DFT results

We ran HSE06 on MnH2I5 (space group P1) and found that its calculated band gap is 0.7 eV.
We ran r2SCAN on HfZr3N4 (space group Pm-3m) and found that its bulk modulus is 269 GPa.
We ran r2SCAN on Rb2Co2PtS4 (space group Fmmm) and found that its largest spin moment within a sphere is 1.12 μB and its best other order less best altermagnet is -1.3 meV per magnetic atom.
When AgAu5 (space group P-62m) is calculated with r2SCAN, the volume is 18 Å³ per atom.
When C15 ThOs2 is calculated with r2SCAN, the mean Bader basin volume (Th) is 19.4 Å³ and the mean Bader basin volume (Os) is 18.8 Å³.
When Mg6Pb2Ge (space group Immm) is calculated with r2SCAN, the mean Bader charge (Mg) is 1.52 e, the mean Bader charge (Pb) is -2.99 e and the mean Bader charge (Ge) is -3.11 e.
We ran r²SCAN shifted to the HSE06 gap on SrEu(OH)2I2 (space group Cm) and found that its refractive index at long wavelengths is 1.80, its electronic permittivity is 3.23, its refractive index at 589 nm is 1.84, its birefringence at long wavelengths is 0.022, its birefringence at 589 nm is 0.022 and its Abbe number is 22.
When CrNbSe5 (space group P21/m) is calculated with HSE06, the calculated band gap is 0.0 eV.
We ran r²SCAN+rVV10 on Ge5As2Te8 (space group C2/m) and found that its plasma frequency is 2.83 eV, its rms Fermi velocity is 5.27 ×10⁵ m/s, its resistivity times mean free path is 37.5 ×10⁻¹⁶ Ω m², its lowest plasma frequency is 2.19 eV, its highest plasma frequency is 3.71 eV and its resistivity times mean free path along best axis is 25.4 ×10⁻¹⁶ Ω m².
We ran r2SCAN on Ti6AlSb2 (space group P-62m) and found that its electrons per atom (filled shells, Sb 5p) is 3.9 and its band centre from the Fermi level (filled shells, Sb 5p) is -3.63 eV.
When CrB-type ThIr is calculated with r2SCAN, the formation energy is -1.1 eV per atom.
When HfPd9Zn2 (space group P4/mmm) is calculated with r2SCAN, the calculated band gap with spin-orbit coupling is 0.00 eV.